DFT results

1. ZrTi2VS8 (P-1): PBEsol+DMFT largest lasting moment of a d shell in the paramagnet 1.038 μB, largest instantaneous moment of a d shell 1.957 μB
2. CsYMnBr6 (P312), (11-20) surface, 10.5 Å film: LDA net moment 0.6 μB/atom
3. Mg₃Au₄Sn intermetallic (Im-3m), Ga(Sn), 1 in 4: HSE06 density of states within about 0.4 eV of the Fermi level 0.245 states/eV per atom
4. Zn₂Cd₂S₃Se (Fmm2), Cl(S) (site 2 of 2), 1 in 12: r2SCAN lattice constant a 7.995 Å, lattice constant b 8.097 Å, lattice constant c 11.66 Å, mean distance from the doped site to its 4 nearest neighbours 2.673 Å, change in volume per atom 2.084 %
5. H3OBr (R3m): TASK hole mass (harmonic mean over directions) 2.020 m_e
6. EuGa (C2/m), (001) surface, 5.2 Å film: HSE06 theoretical band gap 0.0 eV
7. Hg₂MgZnSe₄ (mercury magnesium zinc selenide) (I-4): LDA (remark: doubtful: the gap is so narrow that the bands may be inverted) hole mass (harmonic mean over directions) 0.102 m_e
8. Nb₄VIr₅ intermetallic (P4/mmm), (110) face, 6.0 Å film: PBEsol work function 4.7 eV
9. AuAg5 (P4/mmm): PET-OMAD-S (machine-learned potential) energy of formation 0.0 eV/atom
10. zinc-blende BePo (F-43m): HSE06 energy of formation -0.2 eV/atom
11. ScZrSe (scandium zirconium selenide) (P4/nmm), (100) face, 11.3 Å film: PBEsol surface energy 1.4 J/m2
12. AuInBi intermetallic (C2/m), As(Bi), 1 in 8: r2SCAN density of states within about 0.4 eV of the Fermi level 0.357 states/eV per atom
13. Zr2Ag2In3Sn (Fmmm): PET-OMat-S (machine-learned potential) volume 21 Å³/atom
14. ordered ZnS₀.₅Te₀.₅ (P3m1), V(Zn) (q = 0) (site 4 of 8), 48-atom cell: PBEsol mean outward shift of the defect site's first shell of neighbours 0.097 Å, largest shift of a host atom 0.231 Å
15. Mg₂Ir₂Al intermetallic (Immm), V(Ir) (q = 0), 30-atom cell: PBEsol density of states within about 0.4 eV of the Fermi level 0.399 states/eV per atom
16. Ni₂Ge (nickel germanide) (P6₃/mmc), Mn(Ni) (11-fold site), 1 in 24: r2SCAN density of states within about 0.4 eV of the Fermi level 0.567 states/eV per atom, spin polarisation near the Fermi level -1.27 %, net spin moment of the cell 1.875 μB, largest spin moment on one atom 2.674 μB
17. Ti₄IrAu intermetallic (P4/mmm): LDA (remark: doubtful: it includes the strain energy of another functional's geometry) energy of formation -0.5 eV/atom
18. AgZnIn intermetallic (P3m1), V(In) (q = 0), 27-atom cell: r2SCAN mean outward shift of the defect site's first shell of neighbours -0.012 Å, largest shift of a host atom 0.270 Å
19. Nb₃Br₈ (niobium bromide), V(Nb) (q = 0) in a sheet, 33-atom cell: MGGAC (remark: doubtful: the average over energy may be far from the value at the Fermi level itself, and can even change the other way) density of states within about 0.4 eV of the Fermi level 0.256 states/eV per atom
20. Sr₂Pd₄Sn₃As (strontium palladium tin arsenide) (P-4m2), V(Sn) (q = 0) (5-fold site), 30-atom cell: HSE06 density of states within about 0.4 eV of the Fermi level 0.353 states/eV per atom
21. Pt₂NiCu₅ intermetallic (R3m), (11-20) face, 5.3 Å film: PET-OMat-S (machine-learned potential) surface energy 1.8 J/m2
22. SrAl₂H₂ (strontium aluminum hydride) (P-3m1), (11-20) face, 13.5 Å film: vdW-DF2 (remark: doubtful: it includes the strain energy of another functional's geometry) surface energy 1.0 J/m2
23. Pt₄Ni₅ intermetallic, (100) slab, about 8 Å thick ({110} on the underlying cubic axes): PBEsol density of states within about 0.2 eV of the Fermi level 1.659 states/eV per atom, spin polarisation near the Fermi level -60.63 %, largest spin moment on one atom 0.878 μB
24. MoCo₂ intermetallic (Cmcm), (001) face, 4.1 Å film: r2SCAN (remark: doubtful: it includes the strain energy of another functional's geometry) surface energy 2.4 J/m2